First-principles data

## MgPt2 in C2/m, no. 12
r2SCAN meta-GGA results
CIE L*: 80
a*: 2
CIE 1976 b* coordinate: 0.00
chroma C*: 2

## Au4Ba2CaSn3 in P-4m2, no. 115
r2SCAN meta-GGA results
CIE L*: 79
a*: -1
CIE 1976 b* coordinate: 4
chroma C*: 4

## CrNiIr2 in I4/mmm
r2SCAN meta-GGA results
CIE L*: 84
a*: 1
CIE 1976 b* coordinate: -3
chroma C*: 3

## GeRh3 in I4/mcm, no. 140
r2SCAN meta-GGA results
CIE L*: 84
a*: 0.00
CIE 1976 b* coordinate: 2
chroma C*: 2

## MoGaAl in P1
r2SCAN meta-GGA results
CIE L*: 76
a*: -1
CIE 1976 b* coordinate: 4
chroma C*: 5

## In2IrRh in P4/mmm, no. 123
r2SCAN meta-GGA results
CIE L*: 75
a*: 0.00
CIE 1976 b* coordinate: 6
chroma C*: 6

## Al2IrPd in P4/mmm, no. 123
r2SCAN meta-GGA results
CIE L*: 76
a*: -1
CIE 1976 b* coordinate: 15
chroma C*: 15

## AlHfPt in P-62c, no. 190
r2SCAN meta-GGA results
CIE L*: 79
a*: -1
CIE 1976 b* coordinate: 0.00
chroma C*: 1

## CuTi4Zn5 in P4/mmm, no. 123
r2SCAN meta-GGA results
CIE L*: 76
a*: 2
CIE 1976 b* coordinate: -1
chroma C*: 3

## NbNi6Ti in P-6m2, no. 187
r2SCAN meta-GGA results
CIE L*: 84
a*: -1
CIE 1976 b* coordinate: 0.00
chroma C*: 1

## Ga2Mg3 in P4/mbm, no. 127
r2SCAN meta-GGA results
CIE L*: 91
a*: 2
CIE 1976 b* coordinate: 3
chroma C*: 4

## BaLaNi2P2 in P-3m1, no. 164
r2SCAN meta-GGA results
CIE L*: 66
a*: 2
CIE 1976 b* coordinate: 6
chroma C*: 6

## Mg4Pd5Al in P4/mmm
r2SCAN meta-GGA results
CIE L*: 83
a*: 2
CIE 1976 b* coordinate: 14
chroma C*: 14

## Zr3Au2Al in P4/mmm
r2SCAN meta-GGA results
CIE L*: 79
a*: 1
CIE 1976 b* coordinate: 11
chroma C*: 11

## BaLaPtTe3 in Cmcm, no. 63
r²SCAN+rVV10 results
CIE L*: 63
a*: -4
CIE 1976 b* coordinate: -9
chroma C*: 10

## Hf2Sb in I4/mmm, no. 139
r2SCAN meta-GGA results
CIE L*: 77
a*: -1
CIE 1976 b* coordinate: -3
chroma C*: 3

## Sr2Pd2Si in Fdd2
r2SCAN meta-GGA results
CIE L*: 77
a*: 0.00
CIE 1976 b* coordinate: 9
chroma C*: 9

## Sc6P5Se in C2/m
r2SCAN meta-GGA results
CIE L*: 69
a*: -2
CIE 1976 b* coordinate: 1
chroma C*: 2

## ordered LaGa0.5Al0.5 in P4/mmm, no. 123
r2SCAN meta-GGA results
CIE L*: 82
a*: -3
CIE 1976 b* coordinate: -4
chroma C*: 5

## Rh8V in I4/mmm, no. 139
r2SCAN meta-GGA results
CIE L*: 91
a*: 0.00
CIE 1976 b* coordinate: 1
chroma C*: 1

## La2IrSn in Cmcm
r2SCAN meta-GGA results
CIE L*: 71
a*: 2
CIE 1976 b* coordinate: -1
chroma C*: 2

## Au2Pd3Sc2 in C2/m, no. 12
r2SCAN meta-GGA results
CIE L*: 74
a*: 1
CIE 1976 b* coordinate: 0.00
chroma C*: 1

## CaPt5Y4 in P4/mmm, no. 123
r2SCAN meta-GGA results
CIE L*: 78
a*: -1
CIE 1976 b* coordinate: 17
chroma C*: 17

## AuSr in Cmcm, no. 63
r2SCAN meta-GGA results
CIE L*: 72
a*: 10
CIE 1976 b* coordinate: 13
chroma C*: 17